## calcium metaborate in Ama2
PBE results
theoretical VBM–CBM gap: 5.41 eV